## Mg$_{3}$Hf$_{2}$Nb$_{2}$S$_{8}$ (Cm, #8)
r²SCAN results
density: 5.48 g cm⁻³
ΔE vs. competing phases: 52 meV atom⁻¹
cohesive energy: 5.14 eV atom⁻¹

## LaYMoO₆ (Aea2)
r²SCAN+rVV10 results
density: 5.64 g cm⁻³
ΔE vs. competing phases: 26 meV atom⁻¹
cohesive energy: 6.73 eV atom⁻¹

## rocksalt stannous telluride
r²SCAN+rVV10 results
density: 6.45 g cm⁻³
ΔE vs. competing phases: -55 meV atom⁻¹
cohesive energy: 3.27 eV atom⁻¹
experimental value: density 6.5 g/cm³ (cubic, 298 K), cohesive energy 568 kJ/mol (heats of formation)

## MoTcO$_{5}$ (P4/n, #85)
r²SCAN+U results
density: 5.03 g cm⁻³
ΔE vs. competing phases: 67 meV atom⁻¹
DOS at the Fermi level: 0.16 per eV per atom

## NaCo₂Mn₃O₈ (C2/m)
r²SCAN results
density: 4.98 g cm⁻³
cohesive energy: 4.86 eV atom⁻¹

## CsCuAu2S2 (Cmcm)
r²SCAN+rVV10 results
density: 6.87 g cm⁻³
cohesive energy: 3.61 eV atom⁻¹

## Rb2NiPtF6 (I4/mmm)
r²SCAN+U results
density: 5.50 g cm⁻³

## silver indium disulfide (P3m1, #156)
r²SCAN+rVV10 results
density: 5.58 g cm⁻³
cohesive energy: 3.54 eV atom⁻¹
experimental value: AgInS2 (chalcopyrite, I-42d): density 5 g/cm³ (X-ray)